Simulation summary

DFT (r2SCAN) predicts that tetragonal U2KS2F4 (I4/mmm) has a shear modulus of 37 GPa and a Young's modulus of 95 GPa.
DFT (r2SCAN) gives orthorhombic Ni11Ge3Si3 (Pmn21) a shear modulus of 60 GPa and a Young's modulus of 164 GPa.
DFT (r2SCAN) predicts that rhombohedral ZnY2Se4 (R-3m) has a shear modulus of 26 GPa and a Young's modulus of 67 GPa.
r2SCAN+U predicts that rhombohedral VAl3O6 (R3) has a shear modulus of 124 GPa and a Young's modulus of 320 GPa.
r2SCAN+U gives orthorhombic cadmium titanate (Pnma) a shear modulus of 98 GPa and a Young's modulus of 255 GPa. Experiment gives it a shear modulus of 98 GPa (perovskite, isotropic aggregate value).
DFT (r2SCAN) predicts that Na2V6C11 (Fmmm) has a shear modulus of 60 GPa and a Young's modulus of 154 GPa.
r2SCAN+rVV10 predicts that triclinic PdNiP4 (P-1) has a shear modulus of 71 GPa and a Young's modulus of 179 GPa.
DFT (r2SCAN) gives rhombohedral Hg2Zr3C2 (R-3m) a shear modulus of 64 GPa and a Young's modulus of 164 GPa.
DFT (r2SCAN) gives monoclinic RuC2O2Cl2 (C2/c) a shear modulus of 5 GPa and a Young's modulus of 13 GPa.
DFT (r2SCAN) gives Zr2RuPd2Pb2 (I4/mmm) a shear modulus of 22 GPa and a Young's modulus of 59 GPa.
DFT (r2SCAN) predicts that rhombohedral Bi3LaK3CsS8 (R32) has a shear modulus of 19 GPa and a Young's modulus of 45 GPa.
DFT (r2SCAN) gives rhombohedral In2Zr3Sc3 (R-3m) a shear modulus of 42 GPa and a Young's modulus of 108 GPa.
r2SCAN+rVV10 gives cubic Cs9PTe3 (Pm-3m) a shear modulus of 5 GPa and a Young's modulus of 14 GPa.
DFT (r2SCAN) predicts that orthorhombic SnGe2Si (Cmcm) has a shear modulus of 47 GPa and a Young's modulus of 114 GPa.
DFT (r2SCAN) predicts that trigonal Gd3O(CO3)3(OH) (P31c) has a shear modulus of 36 GPa and a Young's modulus of 96 GPa.
r2SCAN+rVV10 predicts that Sr5O4 (P4/nmm) has a shear modulus of 42 GPa and a Young's modulus of 103 GPa.
r2SCAN+U gives triclinic Lu2CoSe2O14Te2 (P-1) a shear modulus of 27 GPa and a Young's modulus of 67 GPa.
DFT (r2SCAN) gives CaVSiO4 (Pnma) a shear modulus of 53 GPa and a Young's modulus of 139 GPa.
DFT (r2SCAN) predicts that orthorhombic GaIn2N3 (Pna21) has a shear modulus of 71 GPa and a Young's modulus of 186 GPa.
r2SCAN+U+rVV10 gives monoclinic Al3CuSi2O9 (Cm) a shear modulus of 35 GPa and a Young's modulus of 90 GPa.
r2SCAN+rVV10 gives trigonal WTaCsN4 (P-3m1) a shear modulus of 23 GPa and a Young's modulus of 59 GPa.
DFT (r2SCAN) predicts that tetragonal Al2Au2Sr (P4/nmm) has a shear modulus of 29 GPa and a Young's modulus of 79 GPa.
DFT (r2SCAN) gives PtInSn (F-43m) a shear modulus of 32 GPa and a Young's modulus of 86 GPa.
DFT (PBEsol) predicts that cubic Ni2V3Si (Fd-3m) has a shear modulus of 47 GPa and a Young's modulus of 132 GPa.
r2SCAN+rVV10 gives hexagonal Mo3NaSe3 (P63/mmc) a shear modulus of 18 GPa and a Young's modulus of 48 GPa.
DFT (r2SCAN) gives cubic dysprosium oxyfluoride (F-43m) a shear modulus of 79 GPa and a Young's modulus of 203 GPa.
DFT (PBEsol) gives tetragonal Au2BaO2 (I41/amd) a shear modulus of 15 GPa and a Young's modulus of 43 GPa.
DFT (r2SCAN) predicts that CoTa3S6 (P6322) has a shear modulus of 66 GPa and a Young's modulus of 160 GPa.
DFT (PBEsol) gives orthorhombic BiPt3Sb2 (Cmcm) a shear modulus of 33 GPa and a Young's modulus of 92 GPa.
DFT (r2SCAN) predicts that SrAu2O4 (I41/a) has a shear modulus of 45 GPa and a Young's modulus of 119 GPa.
r2SCAN+U+rVV10 gives monoclinic Sr3CuO6 (P21/c) a shear modulus of 39 GPa and a Young's modulus of 102 GPa.
DFT (r2SCAN) predicts that monoclinic Al6MgLu4O16 (C2/m) has a shear modulus of 72 GPa and a Young's modulus of 186 GPa.